compound & system & functional & bond length N-N (at the defect) [Å] \\
\hline
rhombohedral perovskite lanthanum aluminate & N$_\text{O}$–N$_\text{O}$ pair, charge 0, C1 symmetry & HSE06 at r²SCAN's lattice & 1.613 \\